First-principles data

Mg₂CdZn₂S₅ (R3m, rhombohedral); DFT (PBE); electron band mass: 0.20 m_e
Cd₂HgCl₆ (C2/m, monoclinic); PBE+D3(BJ); electron band mass: 0.46 m_e
Al₅GaPAs₂Sb₃ (Pm, monoclinic); DFT-LDA; electron band mass: 0.18 m_e
Al₄SbAs₂P (P4̄2m, tetragonal); r2SCAN meta-GGA; electron band mass: 0.22 m_e
4H-SnS2 (P63mc); PBEsol+D3; electron band mass: 0.34 m_e
2H-molybdenum(IV) telluride (P6₃/mmc, hexagonal), two-dimensional (2D) nanosheet, 2 layers thick; DFT (PBE); electron band mass: 0.55 m_e
InAl₂P₂As (Imm2, orthorhombic); DFT (PBEsol); electron band mass: 0.33 m_e
Mg₂TiSiO₆ (Cm, monoclinic); DFT (PBE); electron band mass: 2.58 m_e